Computed values

Formula & Case & Theory & Total boron spin population [electrons] & Total carbon spin population [electrons] & Total nitrogen spin population [electrons] & Total sulfur spin population [electrons] \\
\hline
cubic boron nitride & (C_{N} + S_{N}) complex, net charge +1, electron spin 1/2, roughly Cs local symmetry & r2SCAN on HSE06 geometries & 0.18 & 0.32 & 0.42 & 0.09 \\